Calculated properties

YAgS₂ (No. 62) was studied in r2SCAN meta-GGA, where its bulk modulus equals 78 GPa.

Within r2SCAN meta-GGA, Ca₃C₃Se (No. 187) is found to have a bulk modulus of 63 GPa.

Sc₆C₂AsSe₃ (No. 12) was studied in r2SCAN meta-GGA, where its bulk modulus equals 105 GPa.

Within r2SCAN meta-GGA, D019 Mg₀.₂₅Cd₀.₇₅ is found to have a bulk modulus of 54 GPa. Measurements on it find a bulk modulus of 40.1 GPa (Voigt average from measured stiffnesses).

Ba₈NiAu₃ (No. 21) was studied in r2SCAN meta-GGA, where its bulk modulus equals 14 GPa.

bromine(I) chloride (No. 63) was studied in r²SCAN+rVV10, where its bulk modulus equals 13 GPa.

Within r2SCAN meta-GGA, WFeB₂ (No. 38) is found to have a bulk modulus of 283 GPa.

Within r2SCAN meta-GGA, ordered YSn₀.₅Si₀.₅ (No. 11) is found to have a bulk modulus of 79 GPa.